Computed values

[DFT-r2SCAN] an extra La atom in amorphous Si4O5N2, charge +3, Fermi level at mid-gap, mean over cells' lowest sites (remark: not checked against measurements; a learned potential made the glass): insertion energy relative to bulk La = 0.04 eV, E_sol (ref. free La atom) = -3.89 eV
[PBEsol on r2SCAN geometries] cubic Mo3Al [Pm-3n, cubic], substitutional Na impurity at the Mo site, element-rich limits at μi = μi(pure element) or where a vacancy formation energy reaches zero, other compounds neglected (remark: not checked against measurements): dissolution energy of Na from bulk Na (Mo-rich) = 3.92 eV, dissolution energy of Na from bulk Na (Al-rich) = 3.60 eV
[PBEsol on r2SCAN geometries] cubic hafnium(III) nitride [Fm-3m, cubic], substitutional Pd impurity at the N site, element-rich limits at μi = μi(pure element) or where a vacancy formation energy reaches zero, other compounds neglected (remark: not checked against measurements): dissolution energy of Pd from bulk Pd (Hf-rich) = 3.11 eV, dissolution energy of Pd from bulk Pd (N-rich) = 5.01 eV
[RPBE on rescaled r2SCAN geometries] trigonal Ni2Al3 [P-3m1, trigonal], B in an interstitial position, most stable configuration, B chemical potential from B2H6 (reactant) and H2 (product) (remark: not checked against measurements; the lowest interstitial has a host atom off its site, which may take a high barrier to reach; in the undisturbed crystal it would dissolve less, bind to vacancies more strongly and perhaps move faster): E_sol (no ZPE) = 1.88 eV, solution energy with zero-point vibrational energy (ZPVE) evaluated at the r2SCAN level = 1.50 eV
[r2SCAN+rVV10 on rescaled r2SCAN geometries] V2AlC [P63/mmc], Cl trapped at a vacancy of C, Cl next to 6 V, including the vacancy's formation, Cl taken from Cl2 gas, removed C referred to the pure element (remark: not checked against measurements): E_sol (no ZPE) = 3.63 eV, solution energy with zero-point vibrational energy (ZPVE) evaluated at the r2SCAN level = 3.69 eV
[optB86b-vdW on r2SCAN geometries] cubic trimolybdenum silicide [Pm-3n, cubic], substitutional Cu impurity at the Mo site, element-rich limits at μi = μi(pure element) or where a vacancy formation energy reaches zero, other compounds neglected (remark: not checked against measurements): dissolution energy of Cu from bulk Cu (Mo-rich) = 1.89 eV, dissolution energy of Cu from bulk Cu (Si-rich) = 1.49 eV
[DFT-r2SCAN] hexagonal zirconium [P6_3/mmc, hexagonal], one fluorine atom captured by a single vacancy, F coordination: 5 Zr, incl. E_f(vacancy), F source: F2 gas (remark: not checked against measurements): E_sol (no ZPE) = -2.50 eV, E_sol (with ZPE) = -2.48 eV
[RPBE on r2SCAN geometries] cubic zirconium(III) nitride [Fm-3m, cubic], substitutional Sb impurity at the N site (remark: not checked against measurements): dissolution energy of Sb with bulk Sb and N2 as reference states = 8.60 eV
[PBEsol on r2SCAN geometries] trigonal tantalum heminitride [P-31m, trigonal], Zn in an interstitial position (remark: not checked against measurements; it pushes an atom of N off its site): heat of solution of Zn from bulk zinc = 5.48 eV
[PBEsol on r2SCAN geometries] added Ir atom in a-ZnSnO3, charge +3, Fermi level at the gap centre, ⟨lowest-energy site⟩ averaged over the simulation cells (remark: not checked against measurements; a learned potential made the glass; an electronic state is unsure): insertion energy relative to bulk Ir = 0.24 eV, E_sol (ref. free Ir atom) = -8.13 eV
[RPBE on r2SCAN geometries] cubic gold dialuminide [Fm-3m, cubic], substitutional Ni impurity at the Al site (remark: not checked against measurements): Ni impurity formation energy, referenced to bulk Ni and bulk Al = 0.96 eV
[DFT-r2SCAN] orthorhombic zirconium disilicide [Cmcm, orthorhombic], substitutional Ta impurity at the Zr site (remark: not checked against measurements): Ta impurity formation energy, referenced to bulk Ta and bulk Zr = 1.38 eV
[RPBE on r2SCAN geometries] tetragonal dititanium nitride [P4_2/mnm, tetragonal], substitutional Sc impurity at the Ti site, element-rich limits at μi = μi(pure element) or where a vacancy formation energy reaches zero, other compounds neglected (remark: not checked against measurements): dissolution energy of Sc from bulk Sc (Ti-rich) = 0.45 eV, dissolution energy of Sc from bulk Sc (N-rich) = -1.32 eV
[PBE0-D3(BJ) on r2SCAN+rVV10 geometries] amorphous phase of Zr2Al2O7, one Kr atom, min.-energy site, 1 cell, d(center–nearest atom) = 1.76 Å in pristine glass, min. contact d(Kr···O) = 2.67 Å (remark: not checked against measurements; a learned potential made the glass; bonds of the glass change): E_sol (vs. free gas, < 0 if bound) = 3.72 eV
[DFT-r2SCAN] orthorhombic titanium monosilicide [Pnma, orthorhombic], substitutional Cu impurity at the Ti site (remark: not checked against measurements): Cu impurity formation energy, referenced to bulk Cu and bulk Ti = 3.11 eV
[PBEsol on rescaled r2SCAN geometries] hexagonal tungsten monocarbide [P-6m2, hexagonal], sulfur trapped by the tungsten vacancy, sulfur absorbed from gaseous S2 at a site bordered by 2 C, counting the cost of creating the vacancy by moving one W to its elemental phase (remark: not checked against measurements): E_sol (no ZPE) = 5.79 eV, solution energy with zero-point vibrational energy (ZPVE) evaluated at the r2SCAN level = 5.82 eV
[RPBE on r2SCAN geometries] OsAl [Pm-3m], V on Os's site, rich limits set by the pure elements or spontaneous vacancies, ignoring other compounds (remark: not checked against measurements): dissolution energy of V from bulk V (Os-rich) = 0.34 eV, dissolution energy of V from bulk V (Al-rich) = -0.39 eV
[optB86b-vdW on r2SCAN geometries] cubic cobalt disilicide [Fm-3m, cubic], substitutional Re impurity at the Si site (remark: not checked against measurements): Re impurity formation energy, referenced to bulk Re and bulk Si = 0.83 eV
[RPBE on r2SCAN geometries] tetragonal dimolybdenum nitride [I4_1/amd, tetragonal], Cr in an interstitial position (remark: not checked against measurements; the host's order may not be its lowest; the perfect host can distort, which makes this less sure): heat of solution of Cr from bulk chromium = 4.35 eV
[PBEsol on r2SCAN geometries] hexagonal niobium disilicide [P6_222, hexagonal], substitutional Ca impurity at the Si site, element-rich limits at μi = μi(pure element) or where a vacancy formation energy reaches zero, other compounds neglected (remark: not checked against measurements): dissolution energy of Ca from bulk Ca (Nb-rich) = 2.48 eV, dissolution energy of Ca from bulk Ca (Si-rich) = 3.47 eV
[RPBE on rescaled r2SCAN geometries] hexagonal niobium diboride [P6/mmm, hexagonal], hydrogen trapped by the boron vacancy, B vacancy creation plus H insertion beside 1 B, chemical potentials set by H2 gas and pure boron (remark: not checked against measurements; the real crystal is probably full of vacancies, unlike this ideal one): E_sol (no ZPE) = 1.10 eV, solution energy with zero-point vibrational energy (ZPVE) evaluated at the r2SCAN level = 1.18 eV
[PBEsol on rescaled r2SCAN geometries] cubic titanium(IV) carbide [Fm-3m, cubic], I in an interstitial position, most stable configuration, I on the site of a displaced C atom, 6 Ti and 13 C neighboring I, host C left off lattice positions, I from HI with H2 evolution (remark: not checked against measurements; the small cell strains the interstitial, raising its energy): E_sol (no ZPE) = 9.07 eV, solution energy with zero-point vibrational energy (ZPVE) evaluated at the r2SCAN level = 9.10 eV
[PBEsol on r2SCAN geometries] added In atom in a-TaC, relaxed from the largest voids, site-averaged (remark: not checked against measurements; a learned potential made the glass; the glass settled further at some sites): insertion energy relative to bulk In = 0.72 eV
[DFT-r2SCAN] added W atom in a-Si3N4, charge +4, Fermi level at the gap centre, ⟨lowest-energy site⟩ averaged over the simulation cells (remark: not checked against measurements; a learned potential made the glass; the guest binds to a flaw of the glass in some cells; the glass settled further in some cells): insertion energy relative to bulk W = 6.85 eV, E_sol (ref. free W atom) = -1.08 eV
[DFT-r2SCAN] TiTaN2 [I41/amd], Pt on Ti's site, an ordered alloy (remark: not checked against measurements): Pt impurity formation energy, referenced to bulk Pt and bulk Ti = 5.91 eV
[RPBE on rescaled r2SCAN geometries] Ti2AlN [P63/mmc], O trapped at a vacancy of Al, O next to 3 Ti, including the vacancy's formation, O taken from H2O with release of H2, removed Al referred to the pure element (remark: not checked against measurements): E_sol (no ZPE) = 1.54 eV, solution energy with zero-point vibrational energy (ZPVE) evaluated at the r2SCAN level = 1.33 eV
[DFT-r2SCAN] TiAlN2 [I41/amd], S trapped at a vacancy of Ti, S next to 2 N, one Al atom moved from its own site to a site of Ti, including the vacancy's formation, S taken from S2 gas, removed Ti referred to the pure element (remark: not checked against measurements): E_sol (no ZPE) = 6.41 eV, E_sol (with ZPE) = 6.47 eV
[RPBE on r2SCAN geometries] cubic platinum dialuminide [Fm-3m, cubic], substitutional Na impurity at the Al site, element-rich limits at μi = μi(pure element) or where a vacancy formation energy reaches zero, other compounds neglected (remark: not checked against measurements): dissolution energy of Na from bulk Na (Pt-rich) = 0.55 eV, dissolution energy of Na from bulk Na (Al-rich) = 1.87 eV
[PBEsol on r2SCAN geometries] tetragonal iridium(IV) oxide [P4_2/mnm, tetragonal], substitutional Na impurity at the Ir site (remark: not checked against measurements): Na impurity formation energy, referenced to bulk Na and bulk Ir = -0.18 eV
[RPBE on rescaled r2SCAN geometries] CoSi [P213], I trapped at a vacancy of Co, I next to 6 Co and 7 Si, one Si atom moved from its own site to a site of Co, including the vacancy's formation, I taken from HI with release of H2, removed Co referred to the pure element (remark: not checked against measurements): E_sol (no ZPE) = 9.28 eV, solution energy with zero-point vibrational energy (ZPVE) evaluated at the r2SCAN level = 9.31 eV
[optB86b-vdW on r2SCAN geometries] hexagonal dipalladium silicide [P-62m, hexagonal], substitutional Zn impurity at the Pd site, lowest-energy inequivalent site (remark: not checked against measurements): Zn impurity formation energy, referenced to bulk Zn and bulk Pd = 0.77 eV
[RPBE on r2SCAN geometries] added Pd atom in a-MoN, relaxed from the largest voids, site-averaged (remark: not checked against measurements; a learned potential made the glass; an estimate, as the glass settled further at some sites; the glass settled further at some sites): insertion energy relative to bulk Pd = 1.16 eV